{"compound": "KAg3Ge4Si3S12", "space_group": "P-43n", "method": "r2SCAN+rVV10", "density [g/cm³]": 3.66, "energy relative to competing phases [meV/atom]": -4, "cohesive energy [eV atom⁻¹]": 3.97}
{"compound": "pyrochlore scandium pyrosilicate", "space_group": "Fd-3m", "method": "r2SCAN meta-GGA", "density [g/cm³]": 4.28, "energy relative to competing phases [meV/atom]": 68, "cohesive energy [eV atom⁻¹]": 6.76, "measured": "density = 4.28 g/cm³ (pyrochlore)"}
{"compound": "PbBi30TcSe40S8", "space_group": "P1", "method": "r2SCAN+rVV10", "density [g/cm³]": 7.07, "energy relative to competing phases [meV/atom]": 111, "cohesive energy [eV atom⁻¹]": 3.08}
{"compound": "Ba2CaH6 (barium calcium hydride)", "space_group": "Pnma", "method": "r2SCAN+rVV10", "density [g/cm³]": 3.77, "energy relative to competing phases [meV/atom]": 27, "cohesive energy [eV atom⁻¹]": 2.94}
{"compound": "K3SbO", "space_group": "P3m1", "method": "r2SCAN+rVV10", "density [g/cm³]": 2.69, "energy relative to competing phases [meV/atom]": 64, "cohesive energy [eV atom⁻¹]": 2.71}
{"compound": "K4Nb6O13 (potassium niobium oxide)", "space_group": "I4/mmm", "method": "r2SCAN meta-GGA", "density [g/cm³]": 4.79, "energy relative to competing phases [meV/atom]": 45, "cohesive energy [eV atom⁻¹]": 5.98, "density of states at the Fermi level [per eV per atom]": 0.10}
{"compound": "Pt4Br7F9", "space_group": "P1", "method": "r2SCAN+rVV10", "density [g/cm³]": 6.42, "energy relative to competing phases [meV/atom]": 35, "cohesive energy [eV atom⁻¹]": 3.08}
{"compound": "TaSiP", "space_group": "P4/nmm", "method": "r2SCAN meta-GGA", "density [g/cm³]": 8.81, "energy relative to competing phases [meV/atom]": 28, "cohesive energy [eV atom⁻¹]": 5.99, "density of states at the Fermi level [per eV per atom]": 0.23}
{"compound": "Mg2Pd5Si (magnesium palladium silicide)", "space_group": "Pbam", "method": "r2SCAN meta-GGA", "density [g/cm³]": 8.65, "energy relative to competing phases [meV/atom]": -46, "cohesive energy [eV atom⁻¹]": 4.29, "density of states at the Fermi level [per eV per atom]": 0.21}
{"compound": "Li2O2", "space_group": "P-62m", "method": "r2SCAN meta-GGA", "density [g/cm³]": 2.37, "energy relative to competing phases [meV/atom]": 14, "cohesive energy [eV atom⁻¹]": 3.72, "measured": "Li2O2 (P63/mmc): density = 2.297 g/cm³"}
{"compound": "HeZr10Si6", "space_group": "P-62m", "system": "nonmagnetic calculation", "method": "r2SCAN meta-GGA", "density [g/cm³]": 5.75, "cohesive energy [eV atom⁻¹]": 5.69, "density of states at the Fermi level [per eV per atom]": 0.425}
{"compound": "NaTa7Sn2C6", "space_group": "R3m", "method": "r2SCAN meta-GGA", "density [g/cm³]": 12.01, "energy relative to competing phases [meV/atom]": 59, "cohesive energy [eV atom⁻¹]": 7.37, "density of states at the Fermi level [per eV per atom]": 0.37}